Task: estimate the GW (G0W0@r2SCAN) result for AlSiTe3 (P-31m).
Answer: calculated band gap 1.95 eV

Q: What does r2SCAN meta-GGA give for the 119Sn Mössbauer spectrum of SnCrV6 (Pm-3)?
A: The Sn isomer shift relative to CaSnO3 or SnO2 is 1.51 mm/s and the nuclear quadrupole splitting of Sn is 0.00 mm/s.

Q: What does r2SCAN+U+rVV10 give for Mn2BrF3 (P-3m1)?
A: The avg. Bader vol. (Mn) is 11.0 Å^3, the avg. Bader vol. (Br) is 35.5 Å^3 and the avg. Bader vol. (F) is 15.1 Å^3.

Task: estimate the r2SCAN+rVV10 result for MgGaBi (Pnma).
Answer: principal component of the electric field gradient at the magnesium site 0.35 ×10²¹ V/m², η_Q(Mg) 0.39, Mg quadrupolar coupling constant C_Q (absolute value) 1.67 MHz, highest nuclear quadrupole resonance frequency of magnesium 0.486 MHz, principal component of the electric field gradient at the gallium site -5.06 ×10²¹ V/m² and η_Q(Ga) 0.14

Task: estimate the r2SCAN + SOC result for ordered K2ZnGe0.5Si0.5 (Amm2).
Answer: spin splitting ΔE_VB 0.00 meV, VB spin-splitting coefficient α 0.05 eV Å and spin-orbit-induced spin splitting in the conduction band 0.00 meV

Q: What does r2SCAN meta-GGA give for CsPtP2O8 (R-3)?
A: The Pt 5d partial density of states at the Fermi level per eV per Pt atom is 0.74, the P 3p partial density of states at the Fermi level per eV per P atom is 0.006 and the O 2p partial density of states at the Fermi level per eV per O atom is 0.31.

Q: What does r2SCAN shifted to the HSE06 gap give for ZrAs2O7 (C2/c)?
A: The index of refraction at 7° to the a-axis for a wavelength of 589 nm is 1.77, the refractive index n along [010] at λ = 589 nm is 1.78 and the refractive index at 589 nm for light polarized nearly perpendicular to the ab plane is 1.81.

Task: estimate the HSE06 hybrid DFT result for VTlCl4 (I41/amd).
Answer: magnitude of the largest V magnetic moment within atomic spheres 1.66 μ_B

Q: What does r2SCAN meta-GGA give for AlTiSb (I4/mmm)?
A: The unscreened intraband plasma energy is 3.81 eV, the lowest bare plasma energy over all polarisations is 2.03 eV, the lowest bulk plasmon energy is 16.88 eV, the solar-weighted absorptance of an optically thick sample is 49 %, the luminous transmittance of a 10 nm thick film is 30 % and the spectral extent of optical hyperbolicity is 0.00 eV.

Task: estimate the r2SCAN shifted to the HSE06 gap + SOC result for SrMg2BiSb (P3m1).
Answer: n(E ⊥ c) at 589 nm 4.02 and index of refraction for c-polarized light (589 nm) 4.16

Q: What does r2SCAN + SOC give for TaTe4I (P-1)?
A: The spin splitting ΔE_VB is 0.00 meV, the VB spin-splitting coefficient α is 0.00 eV Å, the spin-orbit-induced spin splitting in the conduction band is 0.00 meV and the linear spin-splitting coefficient of the conduction band is 0.00 eV Å.

Task: estimate the r2SCAN meta-GGA result for AgMgY2 (Fm-3m).
Answer: D(E_F) 0.93 per eV per atom

Q: What does r2SCAN meta-GGA give for Ta4InBi3O16 (P1)?
A: The energy above hull (E_hull) is 29 meV per atom, the atomisation energy per atom is 6.05 eV/atom, the mass per unit volume is 9.06 g/cc and the DFT+SOC formation energy is -2.382 eV/atom.

Task: estimate the r2SCAN meta-GGA result for Ca3Ir2Al2 (Pbcm).
Answer: d_NN(Ir–Al) 2.49 Å, d_NN(Ca–Al) 2.94 Å and d_NN(Ca–Ir) 2.95 Å

Q: What does r2SCAN meta-GGA give for Dy7Co4InGe12 (P4/m)?
A: The D(E_F) is 0.42 per eV per atom.

Q: What does r2SCAN+rVV10 give for PdNi3Se8 (C2/m)?
A: The d_NN(Ni–Se) is 2.38 Å and the d_NN(Pd–Se) is 2.48 Å.

Task: estimate the r2SCAN meta-GGA result for NaAl2O6P (C2/c).
Answer: CBM effective mass 0.48 m_0

Q: What does r2SCAN meta-GGA give for SnPd2Ca (P63/mmc)?
A: The volume-normalized absorption cross section of a small nanosphere in water (400–700 nm) is 34 μm²/μm³ and the volume-normalized absorption cross section of a small nanosphere in water (700–1350 nm) is 7.6 μm²/μm³.

Task: estimate the r2SCAN meta-GGA result for MnMo3B3 (Cmcm).
Answer: avg. Bader charge (Mo) 0.73 e, avg. Bader charge (Mn) 0.33 e and avg. Bader charge (B) -0.84 e

Q: What does r2SCAN+rVV10 give for Ba4NTe2 (I4/mmm)?
A: The Te 5p electron count per atom (filled states) is 5.3 and the occupied Te 5p band center relative to the Fermi level is -3.92 eV.

Q: What does r2SCAN meta-GGA give for CuAgRb2F6 (Fm-3m)?
A: The energy above hull (E_hull) is 0.0 meV per atom, the atomisation energy per atom is 3.61 eV/atom and the mass per unit volume is 5.00 g/cc.

Q: What does r2SCAN meta-GGA give for Ga2Tb3 (I4/mcm)?
A: The avg. Bader vol. (Tb) is 20.6 Å^3 and the avg. Bader vol. (Ga) is 32.2 Å^3.

Q: What does r2SCAN+rVV10 give for In3Bi (I4/mmm)?
A: The ε_2 at 3 eV excluding the intraband (Drude) term is 11 and the ε_2 at 5 eV excluding the intraband (Drude) term is 1.8.

Q: What does r2SCAN meta-GGA give for Sn7In2Ba2 (C2/m)?
A: The plasma frequency is 2.62 eV, the root-mean-square Fermi velocity is 4.80 ×10⁵ m/s, the ρλ is 37.6 ×10⁻¹⁶ Ω m², the minimum plasma energy ħω_p is 2.24 eV, the maximum plasma frequency is 2.99 eV and the best-axis ρλ is 30.5 ×10⁻¹⁶ Ω m².